DFT results

Mg6TiO8 in Fm-3m, O vacancy, site 24e at 0.23 0 0 by r2SCAN with HSE06 band edges (remark: further charges may be stable) => ZPL energy for hole capture by the +1 charge state 3.01 eV, E_rel (h⁺ capture at q = +1) 1.21 eV, mean phonon energy Eph for capture of a hole by the +1 charge state 64 meV, lower bound to the Huang-Rhys S factor for hole capture at a centre in charge state +1 18.7, ΔEb (classical, nonradiative hole capture, q = +1) 0.67 eV, emission maximum assuming radiative hole capture by a center of charge +1 1.80 eV
RbSbS2 in P-1, triclinic, sulfur interstitial by HSE06 => (+2/0) transition level above the valence band 0.67 eV, (+2/0) transition level below the conduction band 2.02 eV, (0/-2) transition level above the valence band 1.81 eV, (0/-2) transition level below the conduction band 0.88 eV
cubic antiperovskite Ca3BiN, antisite nitrogen on the bismuth sublattice, under the most favorable growth conditions for the defect by r2SCAN with HSE06 band edges => ΔHf (EF = E_VBM + Eg/2) 2.18 eV
GaAs, gallium-site tin neighboring arsenic-site selenium by HSE06 => E_bind (Fermi energy at the valence band edge, energy cost of separating the pair) -0.48 eV, E_bind (Fermi energy at mid-gap, energy cost of separating the pair) -0.48 eV, E_bind (Fermi energy at the conduction band edge, energy cost of separating the pair) 0.15 eV, E_bind (neutral defects, energy cost of separating the pair) 0.15 eV
Zn2OS in I-42d, O vacancy by HSE06 (remark: further charges may be stable) => (+2/0) transition level above the valence band 1.36 eV, (+2/0) transition level below the conduction band 1.20 eV
ordered BeSiAs0.5P1.5 in C2, monoclinic by r2SCAN => cell volume per atom 17.2 Å^3/atom
TmOI in P4/nmm, tetragonal, thulium-site zirconium, under the most favorable growth conditions for the defect by r2SCAN+rVV10 with HSE06 band edges => ΔHf (EF = E_VBM + Eg/2) -0.30 eV
rock-salt NpP (111), outermost layer a half layer of P, subsurface Np by r2SCAN => workfunction 4.71 eV